First-principles data

When 4H-SiC (P63mc) with B on 0.781% of the Si sites (3.8×10²⁰ cm⁻³) (periodic array of neutral dopants, site beside 4 C (hexagonal), at the undoped r2SCAN lattice, site symmetry 3m, no spin-orbit coupling) is calculated with TASK on r2SCAN geometries (remark: not checked against measurements; another form is close in energy, and other methods may prefer it), the dopant-induced energy shift of the lowest-lying state split from the valence-band edge is -0.158 eV, the spectral weight (SW) of the lowest of the levels split from the top of the valence band is 15 %, the valence band edge shift due to doping (second split component from the bottom) is 0.086 eV and the spectral weight carried by the second-lowest component of the split valence band maximum is 83 %.
When wurtzite AlN alloyed with Y at 33.3% of the cation sites ((0001) thin film under -2% biaxial strain, one quasirandom Al$_{32}$Y$_{16}$N$_{48}$ supercell, monodomain state) is calculated with PBEsol (remark: not checked against measurements), the elastic constant C$_{11}$ is 248 GPa, the elastic constant C$_{12}$ is 136 GPa, the elastic constant C$_{13}$ is 128 GPa, the elastic constant C$_{33}$ is 239 GPa and the elastic constant C$_{44}$ is 56 GPa.
We ran r2SCAN on HSE06 geometries on a vacancy–hydrogen defect pair (V$_{C}$–H$_{i}$) in 4H-silicon carbide (4H polytype, charge 0, spin 1/2, on the quasi-cubic site of C, about Cs symmetry, nucleus: Si with 1 H at 1.56 Å and 3 C at 1.86 to 1.88 Å, 3.26 Å from the atom with the most spin) and found that its N↑ − N↓ in the atom's Voronoi cell is 0.120 electrons.
When W on Ir's site in amorphous Ir45Ta55 (mean over sites) is calculated with r2SCAN (remark: a learned potential made the glass), the Bader charge on the W atom is 0.08 e, the volume enclosed by the zero-flux surfaces around W is 16.5 Å^3, the magnetic moment of W is 0.0 μ_B and the NN distance around W is 2.59 Å.
When antimony at the aluminum position in α-aluminium oxide (direction-averaged, q = +2, n$_{def}$ = 1e20 cm⁻³, carrier-phonon scattering not included) is calculated with r2SCAN + T-matrix and Boltzmann transport (remark: this method missed its lab check on dopants that give free carriers), the lattice thermal conductivity at 300 K with defect scattering from the mass difference only is 30.1 W m-1 K-1.
When the sublimation 1/2 Al2(C7H17N2O)2(Me)4(s) → AlC9H23N2O(g) (C7H17N2O has SMILES CN(C)CC([O-])CN(C)C) (molecular crystal, space group P-1, 1 formula unit per primitive cell, hypothetical packing copied from the In analogue, an ordered model of a disordered crystal) is calculated with rev-vdW-DF2 (remark: this method missed its lab check on differences between like compounds; this functional's sublimation energies depend on the pseudopotentials), the static sublimation energy without vibrational contributions is 135.7 kJ mol⁻¹ and the subl. enthalpy (298 K, ΔE$_{static}$ − 2RT approximation) is 130.7 kJ mol⁻¹.
We ran r2SCAN molecular dynamics on one impact of a neutral 5 eV H atom on a-SiO$_2$ surface at a free OH coverage of 1.4 per nm² (incident along the normal, on a line that passes 0.34 Å from O 0.6 Å below the top and 1.46 Å from Si 1.2 Å below the top, slab at 0 K) (remark: one trajectory, not a mean; a learned potential made the glass) and found that its max. H depth relative to the highest host atom (positive below, negative above) is 0.05 Å, its minimum projectile–O distance along the trajectory is 0.77 Å, its minimum projectile–Si distance along the trajectory is 1.85 Å, its highest recoil energy among the slab's oxygen atoms is 0.55 eV, its highest recoil energy among the slab's silicon atoms is 0.11 eV and its highest recoil energy among the slab's hydrogen atoms is 0.03 eV.
When lanthanum-doped Al$_{0.67}$Sc$_{0.33}$N, hexagonal BN-like polymorph with planarity enforced, 8.33% cation-site doping (epitaxially strained to the (0001) plane of the wurtzite phase at 0% biaxial strain, single Al$_{28}$Sc$_{16}$La$_4$N$_{48}$ SQS) is calculated with HSE06 on r2SCAN+rVV10 geometries (remark: this method missed its lab check), the theoretical band-gap energy (counting any defect levels) is 2.18 eV.
When a free-standing (110) film of 4 cation layers cut from rutile (P42/mnm) SnO2 (2×1 cell, with 2 HCl taken up on each face per 43 Å² cell) is calculated with PBEsol on r2SCAN+rVV10 geometries (remark: not checked against measurements; sensitive to the arrangement of H), the magnitude of the vacuum-level offset between the two faces is 0.00 eV.
When free-standing monolayer PdS2 (pentagonal) is calculated with HSE06 (remark: such values missed their lab check), the absolute valence band edge energy on the vacuum scale is -6.20 eV.
When CH4 adsorbed on fluorinated β-Ga2O3(010), with 2.9 terminal F and 8.7 bridging F per nm² (coverage 0.73 per nm², intact) is calculated with RPBE-D3//r2SCAN+rVV10 (remark: not checked against measurements; the surface is metastable, as it has a lower form), the ΔE$_{ads}$ (negative means binding) is -0.17 eV.
We ran B2GP-PLYP-D3(BJ)//ωB97X-D3(BJ) on the formation of the NiBr⁺/Cl⁻ ion pair in electron collisions with free NiClBr molecules (remark: not checked against measurements; a ground state's spin is unsure) and found that its thermodynamic threshold energy at 0 K is 9.23 eV.
When a substitutional phosphorus dopant in fcc iridium [Fm$\bar{3}$m, cubic] is calculated with PBEsol (remark: this method missed its lab check), the lowest eigenvalue of the elastic dipole tensor (positive for lattice expansion) is -2.0 eV, the intermediate eigenvalue of the elastic dipole tensor (positive for lattice expansion) is -2.0 eV and the maximum eigenvalue of the elastic dipole tensor P$_{ij}$ (positive = expansive) is 0.1 eV.
We ran HSE06 on a Ga atom (bonded to 4 O at 1.79 to 1.89 Å; 2.5 Å from the defect's centre; 0.7 Å into the amorphous In3GaZn2O8 from the interface) at an O vacancy with added H (charge +3; 2.2 Å into the amorphous In3GaZn2O8 from the interface) in a stack of amorphous Al$_2$O$_3$ film on amorphous In$_3$GaZn$_2$O$_8$ (remark: one small model of the interface; includes a wider rearrangement of the stack; atoms move off their sites; the passivant doesn't stay bonded at the defect) and found that its IAO atomic charge of gallium in the electronic ground state is 1.13 e.
When an O atom (bonded to 1 In and 2 Ga; 1.95 Å from the defect) at interstitial H (charge +1; as a hydroxyl; nearest metals Ga at 2.4 Å, In at 2.7 Å, Ga at 3.0 Å, Ga at 3.0 Å and In at 3.1 Å) in a-In-Ga-O (cation ratio In:Ga = 1:1) is calculated with r2SCAN (remark: not checked against measurements; a learned potential made the glass; without the cell's charged background, about 0.2 eV higher per unit of positive charge; with the core hole its sign may differ), the initial-state contribution to the O 1s binding energy shift from the average over O atoms in the defect-free film is 0.36 eV and the initial-state oxygen 1s core-electron binding energy minus that of the same atom without the defect is 0.26 eV.
When the gas-phase ion-pair formation e⁻ + GaCl(NH2)2 → GaCl(NH2)⁺ + NH2⁻ + e⁻ is calculated with CCSD(T)//ωB97X-D3(BJ) (remark: not checked against measurements), the thermodynamic threshold energy at 0 K is 10.57 eV.